Calculated properties

Formula  Space group  System  Functional  Remark  Result
monoclinic hafnium dioxide  -  pair made of F substituting for O and Si substituting for Hf, charge -1, on the O site with 4 Hf at 2.14 to 2.25 Å, atom: F with 3 Hf at 2.17 to 2.27 Å, 3 O at 2.41 to 2.56 Å and 1 Si at 2.69 Å, part of the defect  DFT-r2SCAN  -  ground-state partial charge on fluorine from Bader analysis -0.80 e
pristine (111) facet of Ag  -  ordered monolayer of the thiol C6H6S (R-SH → RS* + ½ H2, R = phenyl), molecules packed at 3.97 per nm², 2 to a cell  r²SCAN+rVV10 on rev-vdW-DF2 geometries  not checked against measurements  WF of the uncoated surface 4.55 eV
gaseous Zr(OiPr)2  -  name: diisopropoxozirconium  r²SCAN-D4//ωB97X-D3(BJ)  not checked against measurements; a ground state's spin is unsure  VIE 5.63 eV; adiabatic ionization potential 5.43 eV; vertical first electron affinity 0.26 eV; adiabatic electron affinity Eea 0.55 eV
interstitial H in amorphous In-Zn oxide (In:Zn = 2:1)  -  -  HISS  a learned potential made the glass; not checked against measurements; some of its traps are shallow in r2SCAN, and may ionise in a larger cell  standard deviation among sites of the thermodynamic charge transition level (+1/-1) 0.28 eV; σ of ε(+1/-1) over sites, after any downhill hop at each charge 0.26 eV; standard deviation over sites of the (+1/-1) transition level (only hydride configurations counted for charge -1) 0.26 eV
a regular In-O bond near the interface of amorphous Al2O3 on amorphous InGaZnO4  -  2.0 Å into the amorphous InGaZnO4 from interface 1, total charge 0, reaction: In-O + H2 → In-H + H-O  HISS  one path at one site in one model; the bonds that change differ from those named; an end point may not be fully relaxed; not checked against measurements  relative energy of the initial state (zero: separated neutral site and H2 gas molecule) 0.34 eV; transition-state energy relative to the isolated neutral site and gas-phase H2 1.14 eV; ΔEFS vs. neutral site + H2(g) -0.46 eV
bare Si(100), with buckled dimers (p(2×2))  -  C atom (bonded to 2 H, C and Al; C-C 1.52 Å, C-Al 2.03 Å) of intact adsorbed AlEt3, coverage 0.85 per nm²  PBEsol ΔSCF on r²SCAN+rVV10 geometries  not checked against measurements; at best metastable, as a reacted form is lower  C 1s BE shift from C bound to 2 H, C and Al in gas-phase TEAl -1.38 eV
amorphous ZrO2 on amorphous Al2O3  -  interstitial H (charge +1; at the interface; nearest its centre are H at 0.0 Å, O at 1.0 Å and O at 2.2 Å) in a stack  PBEsol on HSE06 geometries  atoms' shifts narrowly missed their lab check; one small model of the interface  defect-induced initial-state O 1s binding-energy shift for one atom 2.7 Å from the defect center (higher-valued of 2 site types at that distance) 0.34 eV; defect-induced initial-state Zr 3d core-level shift for one atom 2.8 Å from the defect center 0.40 eV; defect-induced initial-state O 1s core-level shift for one atom 2.9 Å from the defect center 0.24 eV; defect-induced initial-state Zr 3d core-level shift for one atom 2.9 Å from the defect center 0.31 eV; defect-induced initial-state O 1s core-level shift for one atom 3.0 Å from the defect center 0.14 eV; defect-induced initial-state Al 2p core-level shift for one atom 3.0 Å from the defect center 0.24 eV
HCl on Ta-ended bare θ-TaN(0001)  -  coverage 1.12 per nm², reacted: split into Cl (on Ta) and H (on Ta), 1 Cl-H bond opened  vdW-DF2  the same calculation in r2SCAN+rVV10 missed its lab check; the surface is metastable, as it has a lower form; other products may be lower  reactive adsorption energy from the gas (negative if exothermic) -3.59 eV
monoclinic Hf0.5Zr0.5O2 (P21/c) alloyed with Ge and Ti at 3.12% and 3.12% of the metal sites, respectively  -  relaxed lattice parameters and positions (zero stress), one Hf15Zr15GeTiO64 SQS, no configurational averaging  DFT-PBEsol  -  mean strain-clamped static permittivity, electronic plus ionic 20.1; ε_min^S (static, smallest principal value) 16.5; intermediate principal static dielectric constant at constant strain 20.6; largest principal static dielectric constant at fixed strain 23.3
the gas-phase dissociative electron attachment e⁻ + BMe2(NMe2) → BMe(NMe2) + CH3⁻  -  -  PBE0-D3(BJ)//ωB97X-D3(BJ)  not checked against measurements  0 K thermochemical threshold energy 4.28 eV
wurtzite indium(III) nitride  P6_3mc  interstitial Ta  r²SCAN with HSE06 band edges + a hydrogenic model with r²SCAN's band mass  an unsure finite-size correction; a lower state may be missing; spin-orbit coupling matters here, and is left out; less sure for a partly filled d or f shell; this method missed its lab check  (2+/+) defect level above the top of the valence band 0.66 eV; (2+/+) defect level below the bottom of the conduction band 0.02 eV; (+/0) defect level above the top of the valence band 0.67 eV; (+/0) defect level below the bottom of the conduction band 0.01 eV
polar orthorhombic (Pca21) Hf0.5Zr0.5O2 with La on 12.5% of the cation sites and compensating vacancies on 3.12% of the O sites  -  (001) film at +2% biaxial strain, one quasi-random Hf14Zr14La4O62 cell, single domain, axis 1 the long one and 3 along the polarization as counted from fluorite  DFT-r2SCAN  not checked against measurements; the polar phase is strongly distorted  33 component of the piezoelectric stress tensor e -1.32 C/m2; 31 component of the piezoelectric stress tensor e -2.31 C/m2; 32 component of the piezoelectric stress tensor e -2.00 C/m2; 15 component of the piezoelectric stress tensor e -0.15 C/m2; 24 component of the piezoelectric stress tensor e 0.34 C/m2
an isolated pair of neutral S and Os atoms  -  lowest electronic state found, classical scattering by the repulsive part of the potential, by centre-of-mass energy  scalar-relativistic LDA  not checked against measurements  diffusion cross-section Q⁽¹⁾ at E = 100 eV 3.89 Å²; diffusion cross-section Q⁽¹⁾ at E = 300 eV 2.50 Å²; diffusion cross-section Q⁽¹⁾ at E = 1000 eV 1.35 Å²; diffusion cross-section Q⁽¹⁾ at E = 3000 eV 0.695 Å²
underdense amorphous InGaZnO4 of density 4.75 g/cm³  -  O atom (neighbours Zn at 1.93 Å (which has 4 O), In at 2.02 Å (4 O), In at 2.19 Å (5 O); 3.36 Å from the defect) at an O vacancy (charge +1; the missing O was bonded to 2 In and 1 Ga; nearest metals Ga at 1.8 Å, In at 2.1 Å, Zn at 3.3 Å, In at 3.5 Å and In at 3.7 Å)  DFT-r2SCAN  not checked against measurements; a learned potential made the glass; this form is never the stable one in HSE06  oxygen-17 isotropic hyperfine coupling (HFC) -26.9 MHz; smallest-magnitude ¹⁷O A-tensor principal component -14.4 MHz; oxygen-17 principal hyperfine parameter A of intermediate magnitude -14.7 MHz; ¹⁷O HFC tensor principal value of greatest magnitude -51.6 MHz
a-Al2O3 with a surface OH coverage of 7.2 per nm²  -  reaction Mo(CO)6 → Mo(CO)5* + CO at a full inhibitor layer of (dimethylamino)trimethylsilane (bound by SiMe3(NMe2) + H* → SiC3H9* + C2H7N; 2.7 per nm²), less one molecule per cell,, 1.11 nm² supercell, gas pressure 10 Pa  transition-state theory on optB88-vdW//r²SCAN+rVV10  not checked against measurements; one patch of a glass that a learned potential made; the slab has a lower form; with estimated vibrations  common logarithm of the net per-site reaction rate in s⁻¹ at 150 °C, competition from other reactions ignored -6.6; common logarithm of the net per-site reaction rate in s⁻¹ at 250 °C, competition from other reactions ignored -5.6; common logarithm of the net per-site reaction rate in s⁻¹ at 350 °C, competition from other reactions ignored -4.8
SiGe:P (F-43m, N_P = 3.7×10²⁰ cm⁻³, 1.56% of Si sites)  -  periodically doped ordered alloy, neutral impurities, r2SCAN cell parameters from before doping, excluding SOC  LAK on r²SCAN geometries  not checked against measurements  position of the L conduction-band minimum relative to Ec before doping 0.451 eV; doping-induced shift of the L valley relative to the conduction band edge -0.031 eV